Crystal & Space group & Case & Functional & Remark & Resonant frequency of phonon–defect scattering [THz] \\
\hline
3C-carborundum & - & carbon vacancies, charge state +2 & HSE06 (partly with r2SCAN force constants) + T-matrix & not checked against measurements; the defect's scattering is probably a little low; a weak resonance can come from the cell's size; from a small supercell, whose images affect the defect strongly; a lower structure may have been missed; this charge state may not be the stable one & 5.6 \\
diamond cubic Si & Fd-3m & Ag on Si's site, charge +1 & PBEsol (partly with r2SCAN force constants) + T-matrix & not checked against measurements; rough, as its electronic state depends on the k-points; the force constants are rough; sensitive to a small gap between the defect's levels & 1.4 \\
wurtzite AlN & P63mc & Ag on Al's site, charge -2 & r2SCAN + T-matrix & not checked against measurements; the defect's scattering is probably a little low; a weak resonance can come from the cell's size & 2.5 \\
β-Si3N4 & P63/m & Nb on Si's site, charge +1 & PBEsol (partly with r2SCAN force constants) + T-matrix & not checked against measurements; the defect's scattering is probably a little low; a weak resonance can come from the cell's size; this method makes the pure crystal's conductivity far too high & 4.2 \\
carbon & Fd$\bar{3}$m, no. 227 & substitutional manganese dopant, q = +1, 2 unpaired spins & r2SCAN + T-matrix & not checked against measurements; leaves out scattering by the defect's spin or reorientation & 7.1 \\